{"formula": "non-crystalline SiO₂–SrO–MgO (63 mol% SiO₂, 20 mol% SrO, 17 mol% MgO)", "xc": "r²SCAN", "remark": "a learned potential made the glass", "low-frequency dielectric constant": 6.718}
{"formula": "non-crystalline In₂O₃-Ga₂O₃ (44 mol% Ga₂O₃, balance In₂O₃)", "xc": "r²SCAN", "remark": "a learned potential made the glass", "low-frequency dielectric constant": 15.465}
{"formula": "amorphous Zr81Ta19 oxide", "xc": "r²SCAN", "remark": "a learned potential made the glass", "low-frequency dielectric constant": 22.940}
{"formula": "non-crystalline Se₆₀Ge₂₂As₁₁Si₇", "xc": "r²SCAN", "remark": "a learned potential made the glass", "low-frequency dielectric constant": 9.445}
{"formula": "non-crystalline HfO₂–Al₂O₃–La₂O₃ (67.5 mol% HfO₂, 16.6 mol% Al₂O₃, 15.9 mol% La₂O₃)", "xc": "r²SCAN", "remark": "a learned potential made the glass", "low-frequency dielectric constant": 19.811}
{"formula": "non-crystalline Al₂O₃-Y₂O₃ (molar ratio 89:11)", "xc": "r²SCAN", "remark": "a learned potential made the glass", "low-frequency dielectric constant": 9.318}
{"formula": "non-crystalline S₄₈Te₂₇Ge₂₀Sb₅", "xc": "r2SCAN+rVV10", "remark": "a learned potential made the glass", "ε_s": 12.6}
{"formula": "non-crystalline Se₈₇Ge₁₃", "xc": "r²SCAN", "remark": "a learned potential made the glass", "low-frequency dielectric constant": 7.641}
{"formula": "non-crystalline C₂₆H₈Si₆₆ (2.214 g/cm3)", "xc": "r²SCAN", "remark": "a learned potential made the glass", "low-frequency dielectric constant": 12.481}
{"formula": "non-crystalline In₂O₃–SnO₂–GeO₂ (48.1 mol% In₂O₃, 37 mol% SnO₂, 14.8 mol% GeO₂)", "xc": "r²SCAN", "remark": "a learned potential made the glass", "low-frequency dielectric constant": 15.276}
{"formula": "non-crystalline Te₅₅Ge₃₂As₁₃", "xc": "r²SCAN", "remark": "a learned potential made the glass", "low-frequency dielectric constant": 23.097}
{"formula": "non-crystalline SiO₂–Al₂O₃–GeO₂ (55.1 mol% SiO₂, 19.8 mol% Al₂O₃, 25.1 mol% GeO₂)", "xc": "r²SCAN", "remark": "a learned potential made the glass", "low-frequency dielectric constant": 5.729}
{"formula": "amorphous Hf53Ta26Si12Ti9 oxide", "xc": "r²SCAN", "remark": "a learned potential made the glass", "low-frequency dielectric constant": 16.402}
{"formula": "non-crystalline Al₂O₃–TiO₂–Ta₂O₅–HfO₂ (37.6 mol% Al₂O₃, 40.6 mol% TiO₂, 12.8 mol% Ta₂O₅, 9 mol% HfO₂)", "xc": "r²SCAN", "remark": "a learned potential made the glass", "low-frequency dielectric constant": 13.997}
{"formula": "amorphous Sn46Zn22In16W16 oxide", "xc": "r²SCAN", "remark": "a learned potential made the glass", "low-frequency dielectric constant": 15.532}
{"formula": "amorphous Nb64Ge28Ta8 oxide", "xc": "r²SCAN", "remark": "a learned potential made the glass", "low-frequency dielectric constant": 16.763}